Simulation summary

Compound	Space group	Functional	Result
Er	P63/mmc	r2SCAN	electron count per formula unit in the interstitial region 0.02
La4O3N	Pm-3m	r2SCAN	nearest-neighbour La–N distance 2.59 Å; nearest-neighbour La–O distance 2.59 Å
LiInNpCl<sub>6</sub>	P-31c, no. 163	r²SCAN+U	number of electrons in occupied 5s states per In atom 1.9; VBM-referenced center of mass of the occupied In 5s partial DOS -1.72 eV; number of electrons in occupied 5p states per In atom 0.6; number of electrons in occupied 6d states per Np atom 2.1; number of electrons in occupied 5f states per Np atom 3.8; VBM-referenced center of mass of the occupied Np 5f partial DOS -1.67 eV
RbLiIrCl<sub>6</sub>	P312, no. 149	r²SCAN+rVV10	Ir local moment 0.53 Bohr magnetons
Hf3Fe2Ru	P4/mmm	r2SCAN	interband ε<sub>2</sub> at 3 eV 21; interband ε<sub>2</sub> at 5 eV 13
CaLaRh<sub>4</sub>Sn<sub>2</sub>	P-6m2, no. 187	r2SCAN	unscreened Drude plasma energy 3.89 eV; unscreened plasma energy (minimum over polarisation directions) 2.67 eV; ħω of the lowest plasmon 12.26 eV; negative of the ratio of the real to the imaginary part of the permittivity at 633 nm 0.26; solar absorptivity of the opaque material 41 %; visible light transmittance of a 10 nm film 29 %
KSnBr<sub>3</sub>	Cmcm, no. 63	r²SCAN+rVV10	mean net atomic charge of K from Bader analysis 0.85 e; mean net atomic charge of Sn from Bader analysis 1.20 e; mean net atomic charge of Br from Bader analysis -0.68 e
Hf<sub>3</sub>Zr<sub>3</sub>AlSb<sub>2</sub>	P-62m, no. 189	r2SCAN	CIE L* 78; CIE 1976 a* coordinate -1; b* value 11; CIELAB chroma C* 11
Mg3Pd5	Pbam	r2SCAN	small-sphere absorption in water over the 400–700 nm range 21 μm²/μm³; small-sphere absorption in water over the 700–1350 nm range 4.6 μm²/μm³
NbNiCu	P6/mmm, no. 191	r2SCAN	Nb-site V<sub>zz</sub> 7.98 ×10²¹ V/m²; asymmetry parameter of the electric field gradient at Nb 0.00; absolute value of the nuclear quadrupole coupling constant of niobium 61.8 MHz; Nb NQR frequency ν<sub>NQR</sub> (highest line) 10.3 MHz; Ni-site V<sub>zz</sub> 3.07 ×10²¹ V/m²; asymmetry parameter of the electric field gradient at Ni 0.00
LaMg<sub>2</sub>Al<sub>9</sub>	R-3m, no. 166	r2SCAN	La-site V<sub>zz</sub> 3.47 ×10²¹ V/m²; asymmetry parameter of the electric field gradient at La 0.00; absolute value of the nuclear quadrupole coupling constant of lanthanum 17.3 MHz; La NQR frequency ν<sub>NQR</sub> (highest line) 3.71 MHz; Mg-site V<sub>zz</sub> -0.23 ×10²¹ V/m²; asymmetry parameter of the electric field gradient at Mg 0.00
Mg<sub>2</sub>SbN	P6<sub>3</sub>/mmc, no. 194	r2SCAN	Sb 5s contribution to N(E<sub>F</sub>) in states per eV per Sb atom 0.035; Sb 5p contribution to N(E<sub>F</sub>) in states per eV per Sb atom 0.33; N 2p contribution to N(E<sub>F</sub>) in states per eV per N atom 0.010